Formula; Symmetry; System; Method; Remark; Ionization potential [eV]
InSbSTe2; R3m; sheet, 2 layers; PBE+D3(BJ); doubtful; 5.3